First-principles data

compound & symmetry & case & functional & remark & result \\
\hline
gaseous LaCl3(PMe3) & - & name: trichloro(trimethylphosphine)lanthanum & ωB97M-V//ωB97X-D3(BJ) & - & P 3p component of the MO emptied upon vertical ionization 48 %; Cl 3p component of the MO emptied upon vertical ionization 11 %; C 2p component of the MO emptied upon vertical ionization 10 %; La 5d component of the MO emptied upon vertical ionization 9 %; H 1s component of the MO emptied upon vertical ionization 9 %; P 3s component of the MO emptied upon vertical ionization 6 % \\
β-gallium oxide & C2/m & rhenium dopant on a gallium site (Re_Ga), on the Ga site with 4 O neighbours at a mean 1.84 Å, net spin 0 μB at charge +4 and 1 μB at charge +3, in a metastable form at charge +3 & DFT-r2SCAN & such values missed their lab check & Franck–Condon shift d_FC in charge state +4, from the geometry of charge state +3 1.11 eV; Franck–Condon shift d_FC in charge state +3, from the geometry of charge state +4 1.55 eV \\
OH-terminated amorphous SiO2 (4.1 OH/nm²) & - & reaction O-H* + O-Fe(iPr-amd)* → (O)2Fe* + HiPr-amd (later ligand exchange; following O-H* + Fe(iPr-amd)2 → O-Fe(iPr-amd)* + HiPr-amd; the grafted Fe is bonded to one O of the surface; iPr-amd = N,N'-diisopropylacetamidinato), 1.45 nm² cell & transition-state theory on rev-vdW-DF2//r2SCAN+rVV10 & r2SCAN+rVV10 missed its lab check on barriers; a lower path may exist; may be largely strain; one patch of a glass that a learned potential made; the products lie above the transition state & log10(k/s⁻¹) at 100 °C 9.9; log10(k/s⁻¹) at 200 °C 10.5; log10(k/s⁻¹) at 300 °C 10.8; log10(k/s⁻¹) at 400 °C 11.1 \\
θ-alumina & - & diffusion of interstitial manganese, path: the lowest for long-range travel along one line, charge +2 & DFT-r2SCAN & a rival form or path lies close; the supercell may bias an open shell's anisotropy; it may have changed its form; not checked against measurements & migration energy at -2% biaxial strain in the (001) plane 1.155 eV \\
AlOs & Pm-3m & vacancy-mediated migration of vanadium, on Al's site, paired with a vacancy of Al & DFT-r2SCAN & in the lowest pair an atom of Os has filled the Al vacancy and left its own site empty & Q_Bader(V), lowest-energy state 1.32 e; m_V, lowest-energy state 0 μB; ΔV_rel (ground state) -0.7 Å3; nearest vanadium-osmium separation in the lowest-energy state 2.55 angstrom; nearest vanadium-aluminum separation in the lowest-energy state 2.98 angstrom \\
rearranged form of bare monoclinic HfO2(001), then modified (O replaced by 2 Cl: 5.7 per nm²) & - & recoil ejection of HfCl4 from the surface, kick along the outward normal to the group HfCl4 as a whole with ligands that it shared with its neighbours, which has 1 Hf-O and 2 Cl-Hf bonds to the surface and whose Hf lies 1.98 Å below the highest atom, 1.06 nm² cell at 0 K, one trajectory after a recoil of 3.703 eV & r2SCAN molecular dynamics & may be off, as the trajectory didn't conserve energy well & E_kin,⊥(HfCl4) at t = 38.04 fs 2.55 eV; E_kin,⊥(HfCl4) at t = 83.04 fs 1.36 eV; E_kin,⊥(HfCl4) at t = 152.04 fs 0.64 eV; E_kin,⊥(HfCl4) at t = 233.04 fs 0.59 eV; E_kin,⊥(HfCl4) at t = 320.03 fs 0.55 eV; E_kin,⊥(HfCl4) at t = 407.03 fs 0.53 eV \\
Si dangling bond with three N back-bonds where P replaces the Si, near the Si3N4/Al0.25Ga0.75N interface on the polar faces & - & 5.1 Å into the amorphous Si3N4 from interface 2, the N face, (000-1), of Al0.25Ga0.75N against Si3N4 & DFT-HSE06 & one site in one model; one charge is only metastable; this method missed its lab check & ε(-1/-2) − E_VBM, Al0.25Ga0.75N 3.80 eV \\
a-Ga-Zn-O (cation ratio Ga:Zn = 5:1) & - & O atom (bonded to 2 Ga; to 3 Ga without the defect; 3.70 Å from the defect) at interstitial H (charge -1; as a hydroxyl; nearest metals Ga at 2.4 Å, Ga at 2.5 Å, Ga at 2.5 Å, Ga at 2.6 Å and Zn at 2.6 Å) & DFT-r2SCAN & such values missed their lab check; a learned potential made the glass; metals trap two of the electrons; includes a lasting rearrangement of the glass & ¹⁷O C_Q -6.43 MHz; quadrupole asymmetry parameter η 0.27 \\